DFT results

Calculations on Y₄V₃SnO₁₄ (R3̄m, no. 166) with r²SCAN yield a highest spin magnetic moment among all atomic sites of 1.010 Bohr magnetons.
Calculations on Ni₃GeO₅ (P4/nmm, no. 129) with r²SCAN yield a highest spin magnetic moment among all atomic sites of 1.680 Bohr magnetons.